Computed values

Compound	System	Theory	Result
[WOF2(OH)(H2O)2] (solvent: water)	distorted octahedral, doublet	ωB97M-V/SMD//B3LYP-D4 with no outer waters	min. W-F Wiberg bond order (WBO) 0.54; highest Wiberg bond index (WBI) between W and F 0.61; W–oxo Wiberg bond index 1.82; bond order between tungsten and coordinated OH⁻ from Wiberg analysis 0.74; smallest WBI between W and a coordinated water molecule 0.20; max. WBI(W–OH2) 0.37
[WF5(OH)] (solvent: water)	octahedral, singlet	ωB97M-V/SMD//B3LYP-D4 with no outer waters	min. W-F Wiberg bond order (WBO) 0.68; highest Wiberg bond index (WBI) between W and F 0.75; bond order between tungsten and coordinated OH⁻ from Wiberg analysis 1.24
[WO2F3(H2O)]⁻(aq)	distorted octahedral, singlet	ωB97M-V/SMD//B3LYP-D4 with no outer waters	min. W-F Wiberg bond order (WBO) 0.47; highest Wiberg bond index (WBI) between W and F 0.59; lowest tungsten–oxido Wiberg bond order 1.60; maximum tungsten–oxo bond order (Wiberg) 1.68; tungsten–water Wiberg bond order (WBO) 0.19